Computed values

Within rev-vdW-DF2//r2SCAN+rVV10, the reaction aniline → NHPh* + H* (by N-H scission, opening one of the surface's Si-O bonds) on a-SiO2 with a Si-CH3 coverage of 4.1 nm⁻² (1.45 nm² surface unit cell) (remark: r2SCAN+rVV10 missed its lab check on barriers; may include the release of crowding strain; one patch of a glass that a learned potential made; the saddle covers only part of the step; the slab may have a lower form) is found to have an activation barrier (from the adsorbed state) of 1.28 eV and a transition-state energy (relative to the separated reactants) of 0.52 eV. Within rev-vdW-DF2//r2SCAN+rVV10, the reaction SiH2Cl2(g) → SiH2Cl* + Cl* (dissociative adsorption) at the two atoms of one dimer (bare Si and bare Si) on otherwise Br-terminated Si(001)-(2×1) (surface cell area 2.36 nm²) (remark: r2SCAN+rVV10 missed its lab check on barriers) is found to have an activation barrier (from the adsorbed state) of 0.18 eV, a transition-state energy (relative to the separated reactants) of -0.46 eV, a reverse barrier of 1.52 eV and an overall barrier (largest rise from any state to a later one) of 0.18 eV.